DFT results

| compound | case | method | remark | result |
|---|---|---|---|---|
| otherwise chlorine-terminated Si(001)-2×1 surface | reaction H2O(g) → OH* + H* (dissociative adsorption) at the two atoms of one dimer (bare Si and bare Si), in-plane supercell area of 2.36 nm² | RPBE//r²SCAN+rVV10 | not checked against measurements | adsorption energy before reaction (negative if bound) -0.68 eV; reaction energy (from the separated reactants to the product) -2.29 eV |
| α-cristobalite SiO2(101) surface with 4.9 single silanols/nm² | etch step (*NH)2(*O)SiF + H2O(g) → (*NH)2SiF(OH) + *OH (H2O breaking the Si-O back bond; NH in place of two of the site's O neighbours), simulation cell of 1.63 nm² | rev-vdW-DF2//r²SCAN+rVV10 | not checked against measurements | adsorption energy before reaction (negative if bound) -0.66 eV; reaction energy (from the separated reactants to the product) 0.18 eV; reaction energy (from the separated reactants to the product, at the best site found) 0.05 eV |
| clean Ge(001)-2×1 | reaction C2H4(g) → C2H4* (addition to dangling bonds; one C atom bonds to each site) at the two atoms of one dimer (bare Ge and bare Ge), 2.56 nm² cell | HSE06-D3(BJ)//r²SCAN+rVV10 | not checked against measurements | adsorption energy before reaction (negative if bound) -0.73 eV; reaction energy (from the separated reactants to the product) -1.43 eV |
| β-Si3N4(0001) with surface group densities of 6.0 nm⁻² for NH2 and 6.0 nm⁻² for NH | etch step (*N)2(*NH)SiF + HF(g) → (*N)2SiF2···*NH2 (HF adding across the Si-N back bond (to *NH); biaxially strained by +2%), simulation cell of 1.56 nm² | rev-vdW-DF2//r²SCAN+rVV10 | not checked against measurements | adsorption energy before reaction (negative if bound) -0.47 eV; reaction energy (from the separated reactants to the product) 0.15 eV; reaction energy (from the separated reactants to the product, at the best site found) 0.07 eV |
| hydroxylated HfO2 (monoclinic) (-111), 2.3 terminal + 2.3 bridging OH/nm^2 | reaction O-MoO2Cl* + H2O → O-MoO2(OH)* + HCl (co-reactant's ligand exchange; following O-H* + MoO2Cl2 → O-MoO2Cl* + HCl; the grafted Mo is bonded to two O of the surface), A = 1.31 nm² per surface cell | rev-vdW-DF2//r²SCAN+rVV10 | not checked against measurements | adsorption energy before reaction (negative if bound) -1.28 eV; reaction energy (from the separated reactants to the separated products) 0.27 eV; reaction energy (from the separated reactants to the adsorbed products, before desorption) 0.04 eV; desorption energy of the gaseous product 0.23 eV |
| Si0.5Ge0.5(100)-(2×1), with one H on each dimer atom | etch step (*Si)GeF3 + HF(g) → *SiH + GeF4(g) (HF breaking the last Ge-Si back bond; once the site has reacted with 2 HF), at a site where one Ge atom starts bonded to F at 1.72, F at 1.74, F at 1.74, Si at 2.39 Å, 1.22 nm² cell | HSE06-D3(BJ)//r²SCAN+rVV10 | not checked against measurements; one random arrangement of the alloy | adsorption energy before reaction (negative if bound) -0.34 eV; reaction energy (from the separated reactants to the separated products) 0.39 eV; reaction energy (from the separated reactants to the adsorbed products, before desorption) 0.04 eV; desorption energy of the gaseous product 0.35 eV |
| 4H-SiC(11-20) that is otherwise covered with H | reaction H(g) + CH3* → CH2* + H2(g) (abstraction by a radical) at a surface Si atom, H adsorbed on a neighbouring C atom, 1.07 nm² slab cell | RPBE//r²SCAN+rVV10 | not checked against measurements | adsorption energy before reaction (negative if bound) 0.02 eV; reaction energy (from the separated reactants to the separated products) -0.28 eV |
| amorphous InGaZnO4 with 6.9 OH per nm² | reaction O-AlMe2* + H2O → O-AlMe(OH)* + CH4 (co-reactant's ligand exchange; following O-H* + AlMe3 → O-AlMe2* + CH4; the grafted Al is bonded to one O and one OH of the surface), 1.16 nm² cell | rev-vdW-DF2//r²SCAN+rVV10 | not checked against measurements; one patch of a glass that a learned potential made | adsorption energy before reaction (negative if bound) -0.77 eV; reaction energy (from the separated reactants to the separated products, at the best site found) -1.72 eV |
| bare Cu2O(111) | ligand transfer O* + SF4 → O-SF3* + F*, which hands F to a top Cu atom (originally bonded to 1 O), 1.24 nm² cell | HSE06-D3(BJ)//r²SCAN+rVV10 | not checked against measurements | adsorption energy before reaction (negative if bound) -0.94 eV; reaction energy (from the separated reactants to the product, at the best site found) -0.84 eV |